amorphous In-Zn oxide (In:Zn = 1:5), Zn atom (bonded to 4 O at 1.98 to 2.13 Å), defect-free, quenched sample 5 by HSE06 on r2SCAN geometries (remark: such values missed their lab check; a learned potential made the glass) → ⁶⁷Zn quadrupole coupling constant (C_Q) 12.0 MHz
amorphous InZnO_x (In/Zn = 1/1), Zn atom (bonded to 4 O; 3.65 Å from the defect) at an O vacancy (charge 0; the missing O was bonded to 4 In; nearest metals In at 1.4 Å, In at 2.0 Å, In at 2.4 Å, In at 2.5 Å and Zn at 3.3 Å) by r2SCAN meta-GGA (remark: such values missed their lab check; a learned potential made the glass) → ⁶⁷Zn quadrupole coupling constant (C_Q) -21.0 MHz, EFG asymmetry parameter η 0.18
amorphous InGaZnO4 generated with a cooling rate of 3 K/ps, Zn atom (bonded to 5 O at 2.00 to 2.24 Å), pristine, quenched model 6 by r2SCAN meta-GGA (remark: such values missed their lab check; a learned potential made the glass) → ⁶⁷Zn quadrupole coupling constant (C_Q) -11.4 MHz, EFG asymmetry parameter η 0.36
amorphous In-Ga-Zn oxide (In:Ga:Zn = 5:1:6), Zn atom (bonded to 4 O at 1.92 to 2.03 Å), defect-free, quenched sample 5 by HSE06 on r2SCAN geometries (remark: such values missed their lab check; a learned potential made the glass) → ⁶⁷Zn quadrupole coupling constant (C_Q) 18.5 MHz
amorphous In-Ga-Zn oxide (In:Ga:Zn = 2:3:1), Zn atom (bonded to 4 O; 2.74 Å from the defect) at an O vacancy holding one H (charge -1; as H on metal; the missing O was bonded to 1 In, 2 Ga and 1 Zn; nearest metals In at 1.6 Å, Ga at 2.0 Å, Ga at 2.1 Å, Zn at 2.7 Å and Ga at 3.5 Å) by LAK on r2SCAN geometries (remark: such values missed their lab check; a learned potential made the glass; it may ionize in a larger cell; metals trap two of the electrons, and in HSE06 such forms are almost never as stable as charge +1) → ⁶⁷Zn quadrupole coupling constant (C_Q) 48.1 MHz
amorphous In-Ga-Zn oxide (In:Ga:Zn = 3:1:2), Zn atom (bonded to 4 O; 2.83 Å from the defect) at an O vacancy holding one H (charge -1; as H on metal; the missing O was bonded to 3 In; nearest metals In at 1.9 Å, In at 2.2 Å, In at 2.2 Å, Zn at 3.5 Å and Zn at 3.5 Å) by LAK on r2SCAN geometries (remark: such values missed their lab check; a learned potential made the glass; it may ionize in a larger cell; metals trap two of the electrons, and in HSE06 such forms are almost never as stable as charge +1; includes a lasting rearrangement of the glass) → ⁶⁷Zn quadrupole coupling constant (C_Q) -19.1 MHz
amorphous InZnO_x (In/Zn = 1/3), Zn atom (neighbours O at 2.01, 2.06, 2.10 and 2.25 Å; H at 1.63 Å; nearest metal Zn at 3.14 Å; 1.63 Å from the defect) at an O vacancy with one H 2.1 Å away (charge -1; as H on metal; the missing O was bonded to 2 In and 2 Zn; the metals nearest to the vacant site are Zn at 1.7 Å, In at 2.0 Å, Zn at 2.3 Å, In at 2.6 Å and Zn at 2.6 Å) by HSE06 on r2SCAN geometries (remark: such values missed their lab check; a learned potential made the glass; it may ionize in a larger cell; metals trap two of the electrons, and in HSE06 such forms are almost never as stable as charge +1) → ⁶⁷Zn quadrupole coupling constant (C_Q) -25.4 MHz, EFG asymmetry parameter η 0.44
amorphous GaZnO_x (Ga/Zn = 1/5), Zn atom (bonded to 4 O; 3.56 Å from the defect) at an O vacancy (charge +2; the missing O was bonded to 4 Zn; nearest metals Zn at 2.0 Å, Zn at 2.2 Å, Zn at 2.6 Å, Zn at 2.9 Å and Zn at 3.3 Å) by HSE06 on r2SCAN geometries (remark: such values missed their lab check; a learned potential made the glass) → ⁶⁷Zn quadrupole coupling constant (C_Q) 22.8 MHz